Relaxed structures from a DFT study of these cases:
- C on O's site with added F near the interface of amorphous HfO2 on amorphous InGaZnO4
- C on O's site near the interface of amorphous HfO2 on amorphous InGaZnO4

They can include metastable forms and reference structures, such as a clean host or a free molecule. Learned potentials proposed many of the starting structures, and made any amorphous part.

A periodic cell (CFGa20Hf40In20O159Zn20, charge +3), relaxed in r2SCAN:
261
Lattice="11 0 0 0 11 0 0 0 26.3517" pbc="T T T"
O 7.895 1.065 0.05
O 6.111 8.431 0.132
In 1.818 9.359 0.31
O 5.267 0.1 0.428
O 4.481 5.711 0.467
Ga 0.952 4.501 0.755
O 3.493 8.247 0.785
In 9.474 2.27 0.87
O 10.427 5.674 0.876
Zn 5.311 2.042 1.001
O 0.319 8.025 1.219
Zn 7.076 7.581 1.629
O 7.679 9.806 1.566
O 7.264 5.493 1.736
In 1.917 1.177 1.772
In 4.943 9.592 1.819
In 9.756 9.621 1.925
O 0.788 10.401 1.891
O 1.932 5.607 2.016
Zn 7.352 0.615 2.095
O 3.71 2.243 2.126
O 1.015 3.087 2.118
Ga 9.093 5.598 2.229
O 6.772 2.437 2.293
In 3.864 6.524 2.305
O 8.858 7.511 2.361
O 9.338 0.928 2.642
O 9.315 3.749 2.635
O 3.29 10.633 2.596
Ga 0.781 6.95 2.658
Zn 2.852 3.832 2.848
O 5.494 7.806 2.834
Zn 6.342 4.189 2.866
O 4.586 4.625 3.363
O 5.877 10.924 3.392
O 1.955 8.068 3.508
Zn 4.291 1.076 3.632
Ga 1.836 9.936 3.55
O 10.524 6.038 3.709
Zn 8.289 2.452 3.858
In 0.089 3.93 3.864
O 10.232 9.337 4.031
O 1.308 0.76 4.106
In 10.283 0.38 4.625
O 3.83 6.616 4.622
In 9.121 7.622 4.607
O 1.933 4.328 4.715
O 7.721 5.989 4.7
In 5.868 7.183 4.842
Ga 6.893 10.387 4.791
O 6.884 3.221 5.039
O 10.129 2.562 5.097
O 7.324 8.677 5.086
O 8.229 0.643 5.238
O 2.807 9.837 5.204
O 3.857 2.053 5.327
In 3.94 4.472 5.421
Ga 2.898 8.005 5.369
Zn 5.626 2.033 6.009
Ga 7.293 4.733 5.989
In 2.209 0.71 6.09
O 5.973 0.039 6.276
O 5.621 5.441 6.348
O 1.557 7.371 6.418
Zn 1.553 5.471 6.468
O 4.688 8.22 6.523
O 0.22 10.678 6.499
Zn 0.238 8.723 6.713
Ga 10.54 2.97 6.849
O 9.53 7.612 6.822
O 10.827 4.772 6.863
Ga 7.86 0.875 7.093
Ga 4.913 9.889 7.251
O 1.075 2.075 7.396
O 3.058 4.609 7.373
O 8.277 4.691 7.542
Ga 9.635 5.959 7.624
Zn 5.326 6.814 7.735
O 3.345 10.743 7.736
O 9.264 2.047 7.83
O 6.551 2.092 7.763
O 8.695 10.455 7.872
In 10.582 0.256 8.478
O 7.076 6.963 8.645
In 8.013 8.726 8.6
O 0.7 9.068 8.665
O 6.042 9.723 8.726
Zn 1.971 2.248 9.049
In 7.851 3.277 9.116
Ga 3.606 4.609 9.131
Ga 2.348 9.898 9.072
Zn 5.374 1.558 9.23
O 4.434 6.273 9.35
O 10.346 6.273 9.335
O 3.809 2.787 9.505
O 1.485 0.395 9.674
O 3.526 8.749 9.91
Ga 10.98 7.972 9.954
O 6.367 4.359 10.249
O 9.312 8.648 10.338
Ga 5.141 9.61 10.348
O 9.827 0.714 10.362
O 4.585 0.34 10.486
O 6.925 1.803 10.464
O 2.398 5.265 10.462
In 6.34 6.417 10.543
O 9.184 3.66 10.74
Ga 3.095 7.025 10.665
Ga 9.673 5.426 10.837
O 1.439 2.602 10.993
O 1.379 7.815 11.153
Zn 0.403 0.909 11.364
O 6.261 8.582 11.358
In 8.116 0.524 11.457
In 3.367 1.669 11.515
O 8.22 6.236 11.631
Zn 6.737 3.3 11.852
Ga 1.686 4.223 11.88
O 4.504 6.645 12.007
O 0.01 5.135 12.067
In 8.663 8.21 12.389
O 1.335 10.289 12.42
C 2.577 10.644 12.4
O 3.483 3.592 12.465
O 3.435 9.751 12.66
In 9.79 3.188 12.759
O 8.802 10.206 12.808
O 7.939 2.06 13.05
Ga 4.4 5.08 12.984
Ga 1.219 8.341 13.02
O 10.934 1.538 13.229
Zn 5.567 7.995 13.196
F 6.009 0.285 13.285
O 6.143 4.456 13.339
O 10.526 7.617 13.34
O 2.081 6.722 13.552
O 1.16 3.873 13.785
Zn 7.668 5.765 13.764
O 7.296 7.616 13.836
Zn 10.046 10.856 14.023
O 9.347 4.702 14.102
Hf 0.247 5.801 14.205
Zn 4.39 10.397 14.339
Hf 1.531 2.02 14.682
O 3.134 0.756 14.829
Hf 7.125 1.233 14.828
O 4.215 5.64 14.776
O 1.697 8.839 14.891
O 4.674 8.5 14.978
O 0.387 0.179 15.384
O 5.546 2.403 15.377
Hf 2.981 7.253 15.376
O 8.609 0.065 15.502
Hf 5.531 4.369 15.591
O 8.418 2.605 15.776
O 7.21 5.385 15.82
O 1.621 5.804 15.929
O 10.162 6.187 15.931
O 5.651 10.892 15.873
O 2.887 2.949 16.009
O 0.302 2.584 16.138
Hf 9.031 4.51 16.274
Hf 9.845 1.23 16.633
Hf 4.147 1.35 16.705
Hf 1.154 9.804 16.699
Hf 5.821 9.014 16.788
O 7.492 8.088 17.006
O 2.394 8.103 17.218
O 10.728 8.37 17.254
O 5.359 4.434 17.516
Hf 0.525 6.521 17.537
O 2.601 0.038 17.56
Hf 1.694 3.526 17.594
O 10.778 4.444 17.592
O 4.955 7.372 17.642
O 10.563 10.774 17.873
O 5.662 1.495 18.08
O 8.234 4.728 18.081
Hf 6.725 6.154 18.23
Hf 8.97 8.818 18.264
O 9.277 2.065 18.365
O 3.378 2.512 18.408
O 2.032 5.304 18.609
O 5.155 9.809 18.564
O 7.956 10.52 18.572
O 0.926 2.291 18.936
Hf 3.565 8.466 19.056
Hf 5.2 3.275 19.231
O 8.085 7.27 19.299
Hf 9.864 3.85 19.364
O 10.535 6.173 19.372
Hf 9.642 0.516 19.718
Hf 2.486 1.028 19.709
O 1.607 7.838 19.672
Hf 6.268 0.296 19.79
O 5.81 5.42 19.805
O 9.96 9.127 20.015
O 6.821 2.51 20.181
O 2.801 10.024 20.241
O 4.501 1.304 20.415
Hf 1.369 5.881 20.478
O 0.504 0.288 20.641
O 8.623 4.805 20.595
O 4.273 7.644 20.678
O 9.64 2.298 20.849
O 0.373 4.178 20.848
O 4.181 3.874 20.864
O 8.074 0.237 20.969
Hf 9.255 6.69 21.011
Hf 0.772 9.226 21.061
O 2.268 2.096 21.443
O 5.972 9.956 21.452
Hf 4.722 5.737 21.676
Hf 7.565 3.521 21.771
O 0.177 7.133 21.791
Hf 0.371 2.337 21.923
O 7.935 7.883 21.908
O 2.579 6.028 22.046
O 6.575 5.217 22.346
Hf 4.244 9.214 22.334
Hf 4.136 2.363 22.367
Hf 7.943 9.835 22.442
O 2.16 8.787 22.532
O 10.123 9.625 22.61
O 3.995 0.215 22.849
O 6.169 2.431 22.884
O 9.024 5.721 22.922
O 5.137 7.438 23.119
O 4.185 4.335 23.253
O 8.707 2.987 23.354
O 0.618 0.905 23.477
Hf 1.582 7.082 23.523
O 0.416 3.477 23.583
Hf 7.311 6.768 23.614
O 8.566 0.155 24.043
O 7.306 8.805 24.149
O 3.312 2.166 24.337
Hf 9.73 4.5 24.441
Hf 10.445 10.495 24.428
O 6.158 0.323 24.521
Hf 7.301 2.046 24.624
O 0.152 6.107 24.633
O 3.999 9.272 24.551
O 2.99 6.397 24.748
Hf 4.161 0.266 24.879
O 5.946 5.88 24.912
O 0.704 8.696 24.93
Hf 1.226 2.152 25.025
Hf 4.062 4.367 25.217
O 8.556 6.397 25.317
Hf 4.626 7.434 25.397
O 5.637 3.079 25.716
O 8.301 3.633 25.732
Hf 7.306 10.072 25.807
Hf 10.231 7.347 25.936
O 10.831 0.91 25.965
O 10.822 3.424 26.015
O 9.371 9.308 25.956
O 2.403 0.411 26.085
O 2.311 3.763 26.053
Zn 6.918 4.91 26.286

A periodic cell (CFGa20Hf40In20O159Zn20, charge +3), relaxed in r2SCAN:
261
Lattice="11 0 0 0 11 0 0 0 26.3517" pbc="T T T"
O 7.869 1.047 0.048
O 6.052 8.423 0.128
In 1.781 9.358 0.253
O 5.235 0.11 0.431
O 4.439 5.685 0.445
Ga 0.884 4.458 0.757
O 10.353 5.625 0.813
O 3.432 8.231 0.75
In 9.44 2.227 0.884
Zn 5.271 2.047 1.028
O 0.274 7.979 1.227
Zn 7.003 7.561 1.63
O 7.639 9.767 1.558
In 1.881 1.127 1.815
O 7.185 5.46 1.755
In 4.879 9.579 1.78
In 9.72 9.597 1.898
O 0.782 10.335 1.876
O 1.865 5.554 2.009
Zn 7.313 0.596 2.061
O 0.959 3.041 2.119
O 3.666 2.209 2.151
Ga 9.034 5.538 2.152
In 3.788 6.499 2.245
O 6.745 2.424 2.327
O 8.784 7.443 2.366
O 9.32 0.851 2.612
O 9.269 3.712 2.635
O 3.252 10.572 2.643
Ga 0.742 6.913 2.662
Zn 2.799 3.803 2.844
O 5.369 7.785 2.827
Zn 6.285 4.169 2.942
O 5.829 10.917 3.335
O 4.506 4.641 3.357
O 2.05 7.908 3.498
Ga 1.788 9.815 3.547
Zn 4.249 1.039 3.645
O 10.469 5.985 3.678
Zn 8.233 2.443 3.896
In 0.058 3.908 3.867
O 10.326 9.251 3.962
O 1.3 0.696 4.092
In 10.262 0.311 4.571
In 9.098 7.556 4.562
O 1.908 4.289 4.727
Ga 6.871 10.399 4.711
In 5.825 7.316 4.829
O 7.465 6.01 4.925
O 3.916 6.484 4.911
O 7.36 8.704 4.896
O 10.115 2.498 5.053
O 6.79 3.243 5.05
O 8.214 0.618 5.199
O 2.674 9.704 5.237
O 3.837 2.003 5.34
In 3.906 4.331 5.44
Ga 2.878 7.895 5.44
In 2.157 0.624 6.085
Zn 5.608 1.957 6.053
Ga 7.128 4.685 6.155
O 5.943 10.962 6.208
O 0.145 10.628 6.444
Zn 1.625 5.383 6.587
O 1.607 7.278 6.574
O 9.697 7.466 6.593
O 4.74 8.253 6.561
Zn 0.261 8.688 6.693
Ga 10.556 2.849 6.805
O 10.897 4.63 6.87
O 5.432 4.951 6.922
Ga 7.863 0.718 7.069
Ga 4.883 9.925 7.304
O 1.013 1.894 7.483
O 2.976 4.257 7.5
Ga 9.712 5.902 7.505
O 8.314 4.691 7.552
O 6.591 1.936 7.739
O 3.307 10.797 7.713
O 9.262 1.947 7.753
Zn 5.251 6.942 7.853
O 8.688 10.323 7.898
In 10.589 0.204 8.469
O 0.76 9.231 8.648
Zn 2.165 2.832 8.692
Ga 4.584 4.314 8.668
O 6.895 7.168 8.841
O 5.913 10.03 8.823
In 7.938 3.124 9.012
In 7.848 8.94 9.132
O 10.403 6.249 9.216
Ga 2.434 9.982 9.157
Zn 5.531 1.111 9.287
O 4.053 2.596 9.329
O 4.28 6.096 9.31
O 6.235 4.261 9.67
Ga 0.109 7.929 9.808
O 3.659 8.766 9.75
O 1.781 0.418 10.046
O 9.861 0.779 10.32
O 7.034 1.743 10.419
O 9.547 8.62 10.386
In 6.293 6.143 10.597
Ga 5.22 9.489 10.627
O 1.53 2.923 10.66
Ga 9.616 5.504 10.733
Ga 3.327 7.078 10.651
O 8.999 3.764 10.756
O 4.695 0.234 10.878
O 1.52 7.647 10.953
O 7.077 9.488 11.104
In 3.283 1.652 11.152
Zn 0.434 1.129 11.293
In 8.122 0.353 11.482
O 3.128 5.329 11.517
O 8.192 6.341 11.516
O 4.984 7.599 11.605
Zn 6.724 3.149 11.666
Ga 1.582 4.354 11.79
O 10.989 5.25 11.919
In 8.697 8.331 12.389
O 5.995 4.708 12.473
In 9.726 3.215 12.745
O 2.121 0.302 12.791
Ga 1.22 8.388 12.776
C 2.391 10.042 12.787
O 9.227 10.28 12.823
O 3.558 2.853 12.927
Ga 4.158 4.658 12.876
O 3.581 9.646 12.933
O 7.952 2.074 13.008
O 0.104 1.742 13.152
O 10.577 7.661 13.221
F 6.314 0.141 13.434
Zn 7.587 5.746 13.525
O 2.067 6.919 13.548
O 1.358 4.07 13.643
Zn 5.442 7.72 13.568
O 7.292 7.628 13.725
O 9.369 4.841 13.936
Hf 0.309 5.874 14.106
Zn 10.357 10.938 14.083
Hf 1.988 2.089 14.379
O 4.337 5.787 14.408
Zn 4.585 10.438 14.459
Hf 7.389 1.269 14.845
O 1.7 8.91 15.052
O 3.338 0.737 15.224
O 4.735 8.55 15.25
O 5.872 2.559 15.409
O 7.065 5.167 15.391
Hf 2.94 7.399 15.356
O 0.588 0.248 15.478
O 8.896 0.236 15.546
O 8.809 2.715 15.652
Hf 5.241 4.44 15.666
O 1.695 5.788 15.842
O 10.215 6.214 15.828
O 5.912 0.013 15.937
O 0.811 2.652 15.898
O 3.387 3.264 15.89
Hf 8.918 4.678 16.108
Hf 10.189 1.475 16.62
Hf 4.557 1.549 16.658
Hf 1.043 9.73 16.8
O 7.51 7.903 17.016
Hf 6.026 9.248 17.083
O 2.324 7.915 17.292
O 10.667 8.284 17.273
Hf 1.839 3.518 17.449
Hf 0.539 6.451 17.435
O 10.765 4.332 17.453
O 5.311 4.648 17.568
O 10.349 10.754 17.809
O 8.154 4.893 17.914
O 5.056 7.651 17.962
O 5.922 1.7 18.145
O 2.304 10.514 18.125
O 9.263 2.066 18.339
O 3.45 2.395 18.281
Hf 6.678 6.296 18.344
Hf 8.951 8.789 18.258
O 7.493 10.203 18.342
O 0.966 2.152 18.642
O 2.007 5.267 18.558
O 4.914 10.164 18.58
Hf 3.442 8.657 19.04
Hf 5.226 3.386 19.312
Hf 9.863 3.856 19.274
O 10.527 6.155 19.302
O 8.082 7.326 19.408
Hf 9.766 0.54 19.682
Hf 2.517 0.959 19.689
Hf 6.252 0.385 19.783
O 1.573 7.926 19.758
O 5.778 5.473 19.894
O 9.954 9.258 19.968
O 6.803 2.656 20.317
O 4.521 1.404 20.406
Hf 1.353 5.908 20.404
O 8.58 4.795 20.469
O 0.563 0.317 20.62
O 2.901 10.065 20.593
O 0.383 4.169 20.745
O 4.193 7.744 20.689
O 8.104 0.175 20.767
O 9.713 2.301 20.801
O 4.078 3.95 20.843
Hf 9.242 6.631 21.006
Hf 0.742 9.26 21.131
O 2.253 2.124 21.404
O 5.98 10.018 21.484
Hf 4.64 5.847 21.674
O 0.114 7.101 21.777
Hf 0.381 2.383 21.934
Hf 7.578 3.684 21.87
O 2.513 6.026 22.018
O 8.005 7.879 21.959
Hf 4.148 9.305 22.273
Hf 4.106 2.432 22.356
O 6.491 5.308 22.359
Hf 7.9 9.851 22.385
O 2.072 8.772 22.635
O 10.123 9.652 22.581
O 3.988 0.301 22.854
O 6.151 2.53 22.935
O 8.916 5.549 22.859
O 5.055 7.476 23.125
O 4.133 4.38 23.242
O 8.723 2.942 23.381
O 0.589 0.913 23.474
Hf 1.526 7.037 23.499
O 0.408 3.506 23.595
Hf 7.262 6.792 23.624
O 8.522 0.158 23.992
O 7.238 8.838 24.116
O 3.272 2.218 24.34
Hf 10.393 10.5 24.413
O 6.126 0.348 24.529
Hf 9.682 4.487 24.48
Hf 7.275 2.05 24.618
O 0.084 6.098 24.61
O 3.938 9.326 24.567
O 2.933 6.385 24.751
Hf 4.133 0.306 24.876
O 5.912 5.915 24.917
O 0.628 8.687 24.938
Hf 1.193 2.13 25.033
Hf 3.98 4.361 25.201
O 8.538 6.422 25.248
Hf 4.567 7.456 25.339
O 8.227 3.652 25.745
O 5.574 3.095 25.752
Hf 7.25 10.062 25.79
Hf 10.194 7.353 25.918
O 9.311 9.301 25.938
O 10.8 0.861 25.964
O 10.761 3.366 26.016
O 2.375 0.439 26.097
O 2.243 3.759 26.057
Zn 6.75 4.843 26.321

A periodic cell (CFGa20Hf40In20O159Zn20, charge +4, net moment 1 μB), relaxed in r2SCAN:
261
Lattice="11 0 0 0 11 0 0 0 26.3517" pbc="T T T"
O 7.87 1.006 0.058
O 6.069 8.361 0.105
In 1.737 9.279 0.257
O 4.399 5.676 0.445
O 5.18 0.054 0.452
Ga 0.889 4.327 0.72
O 3.465 8.246 0.673
O 10.36 5.552 0.832
In 9.518 2.155 0.9
Zn 5.264 1.991 1.013
O 0.238 7.922 1.119
O 7.626 9.753 1.534
Zn 7.008 7.51 1.615
O 7.196 5.427 1.712
In 4.865 9.562 1.842
In 1.906 1.036 1.905
In 9.713 9.558 1.864
O 0.773 10.272 1.852
O 0.805 2.852 1.994
O 1.852 5.374 1.987
Zn 7.301 0.579 2.096
O 3.682 2.16 2.187
Ga 9.023 5.503 2.216
In 3.662 6.59 2.209
O 8.817 7.452 2.307
O 6.647 2.409 2.383
Ga 0.693 6.787 2.511
O 9.305 0.795 2.587
O 9.245 3.649 2.628
O 5.38 7.739 2.784
O 3.231 10.461 2.829
Zn 2.959 3.763 2.91
Zn 6.203 4.204 2.912
O 2.03 7.83 3.169
O 5.862 10.857 3.403
O 4.522 4.893 3.484
O 10.473 5.929 3.628
Ga 1.657 9.63 3.574
Zn 4.267 0.964 3.704
In 0.132 3.86 3.768
Zn 8.164 2.5 3.874
O 10.374 9.289 3.938
O 1.249 0.65 4.062
In 10.215 0.394 4.539
In 9.148 7.618 4.524
O 2.011 4.024 4.611
O 7.683 6.019 4.597
In 5.839 7.197 4.743
Ga 6.859 10.403 4.849
O 3.745 6.866 4.999
O 7.316 8.679 5.006
O 10.182 2.654 5.143
O 6.795 3.34 5.058
O 8.183 0.74 5.162
O 3.776 1.804 5.378
O 2.156 9.513 5.438
In 3.675 4.848 5.532
In 2.065 0.677 6.035
Zn 5.477 2.22 6.034
Ga 7.272 4.857 5.964
Ga 3.072 8.088 6.137
O 6.002 0.178 6.32
O 5.656 5.652 6.442
O 0.027 10.78 6.439
O 9.962 7.554 6.483
Zn 0.428 8.85 6.696
O 4.79 8.59 6.759
Ga 10.654 3.094 6.862
Ga 7.772 1.048 7.018
O 0.121 4.798 7.359
O 1.854 7.545 7.388
O 1.043 1.992 7.519
O 8.351 4.98 7.475
Ga 4.893 10.266 7.469
O 3.234 4.529 7.596
Ga 9.819 6.131 7.58
O 9.223 2.228 7.722
O 6.529 2.324 7.709
Zn 5.757 7.167 7.705
O 3.201 10.958 7.781
O 8.497 10.574 7.854
Zn 1.712 5.767 8.034
In 10.394 0.402 8.322
Zn 2.309 2.916 8.56
O 7.3 7.482 8.798
O 0.652 9.611 8.84
In 7.921 3.504 8.969
O 5.836 10.52 9.041
Ga 4.35 4.78 9.174
O 4.632 6.665 9.237
Zn 5.559 1.584 9.343
O 10.446 6.61 9.331
Ga 2.342 10.264 9.288
In 7.797 9.37 9.361
O 4.052 2.911 9.476
O 6.149 4.649 9.99
O 2.508 5.623 9.982
Ga 0.077 8.292 10.014
O 3.621 9.115 9.989
O 9.827 0.888 10.236
O 7.109 2.181 10.389
O 2.031 0.557 10.515
O 1.431 3.098 10.473
Ga 3.28 7.316 10.492
O 9.19 3.991 10.633
In 6.412 6.704 10.574
O 9.483 8.884 10.67
Ga 5.024 10.084 10.73
Ga 9.733 5.733 10.828
Zn 0.394 1.532 10.975
O 1.529 7.956 11.141
O 4.893 0.837 11.201
In 8.069 0.545 11.332
In 3.272 2.096 11.317
O 6.273 8.851 11.317
Ga 1.681 4.678 11.365
Zn 6.451 3.463 11.677
O 8.249 6.458 11.65
O 0.148 5.447 12.006
O 4.545 6.845 11.953
O 3.256 4.068 12.234
In 9.355 3.258 12.617
In 8.858 8.358 12.639
O 3.159 9.995 12.708
O 0.988 10.225 12.757
O 10.728 1.74 12.864
O 7.649 2.01 12.942
C 2.149 10.767 12.859
Ga 1.421 8.287 13.022
O 8.636 10.403 12.998
Ga 4.226 5.387 13.086
O 6.026 4.57 13.194
Zn 5.75 8.274 13.171
O 2.305 0.993 13.26
O 10.705 7.748 13.521
F 5.821 10.673 13.488
O 2.254 6.726 13.647
Zn 10.282 10.918 13.623
Zn 7.582 5.881 13.822
O 0.988 3.956 13.949
O 7.396 7.742 13.921
O 9.264 4.791 13.956
Hf 0.288 5.821 14.219
Zn 3.885 9.949 14.524
Hf 6.767 1.149 14.59
Hf 0.928 2.172 14.587
O 4.263 5.45 14.942
O 4.777 8.249 14.883
O 2.076 8.997 14.99
O 5.034 2.161 15.181
O 0.152 0.128 15.367
O 7.522 2.87 15.497
Hf 5.76 4.095 15.472
O 10.178 2.515 15.571
Hf 3.149 7.113 15.637
O 7.948 0.071 15.701
O 7.235 5.44 15.841
O 1.624 5.776 15.93
O 10.129 6.02 15.912
O 4.956 10.67 15.928
O 2.309 2.356 16.062
Hf 9.043 4.271 16.099
Hf 9.474 0.894 16.607
Hf 1.055 9.722 16.721
Hf 4.082 1.243 16.826
Hf 5.71 8.908 16.782
O 7.342 7.905 17.092
O 10.578 8.262 17.172
O 2.126 7.974 17.309
O 5.392 4.206 17.377
O 10.869 4.199 17.448
O 4.577 7.37 17.354
Hf 0.454 6.432 17.495
O 2.514 10.869 17.623
Hf 1.766 3.476 17.721
O 10.498 10.668 17.829
O 5.631 1.371 18.035
O 8.33 4.556 17.961
Hf 6.858 5.93 18.055
O 9.19 1.935 18.272
Hf 8.888 8.667 18.28
O 3.379 2.442 18.459
O 7.935 10.425 18.519
O 2.057 5.284 18.619
O 5.146 9.644 18.597
O 0.89 2.219 18.923
Hf 3.434 8.405 19.061
Hf 5.239 3.213 19.221
Hf 9.895 3.685 19.268
O 10.507 6.005 19.292
O 8.092 7.067 19.268
O 5.797 5.281 19.624
Hf 9.605 0.386 19.701
O 1.509 7.804 19.741
Hf 6.23 0.168 19.814
Hf 2.46 0.907 19.77
O 9.893 9.085 19.974
O 6.81 2.394 20.177
O 2.858 9.938 20.334
O 4.49 1.193 20.402
O 8.596 4.616 20.469
Hf 1.323 5.816 20.475
O 0.504 0.168 20.579
O 4.2 7.489 20.578
O 9.645 2.17 20.781
O 4.177 3.782 20.83
O 0.351 4.086 20.808
O 8.037 0.115 20.944
Hf 9.202 6.477 20.983
Hf 0.666 9.135 21.119
O 2.241 2.013 21.44
O 5.943 9.834 21.432
Hf 4.668 5.649 21.617
Hf 7.577 3.428 21.768
O 0.082 7.003 21.771
Hf 0.336 2.263 21.927
O 7.952 7.747 21.883
O 2.529 5.925 22.033
O 6.522 5.129 22.241
Hf 4.163 9.156 22.301
Hf 4.13 2.288 22.368
Hf 7.898 9.7 22.427
O 2.093 8.677 22.53
O 10.077 9.53 22.568
O 3.98 0.14 22.825
O 8.922 5.481 22.837
O 6.155 2.364 22.877
O 5.08 7.333 23.042
O 4.147 4.255 23.228
O 8.722 2.813 23.325
O 0.581 0.799 23.444
Hf 1.532 6.967 23.52
O 0.413 3.389 23.556
Hf 7.236 6.648 23.564
O 8.501 0.028 24.023
O 7.221 8.692 24.109
O 3.281 2.062 24.305
Hf 9.684 4.375 24.418
Hf 10.387 10.399 24.415
O 3.971 9.196 24.477
O 6.108 0.258 24.551
Hf 7.277 1.961 24.63
O 0.082 5.997 24.58
O 2.946 6.324 24.728
Hf 4.116 0.183 24.88
O 5.883 5.787 24.878
O 0.63 8.595 24.875
Hf 1.208 2.018 25.018
Hf 4.01 4.312 25.202
O 8.498 6.289 25.22
Hf 4.598 7.379 25.353
O 5.579 3.023 25.729
O 8.234 3.565 25.677
Hf 7.264 9.983 25.795
O 10.791 0.761 25.923
O 10.758 3.287 25.942
Hf 10.153 7.239 25.878
O 9.3 9.203 25.907
O 2.263 3.659 26.002
O 2.377 0.343 26.101
Zn 6.847 4.811 26.277
